Computed values

At the LDA level, LiCuGa₂Te₄ in #82 shows a bulk elastic modulus of 47 GPa. At the PET-OMAD-S (machine-learned potential) level, BaMg₂Sb₂ in #12 shows a bulk elastic modulus of 37 GPa.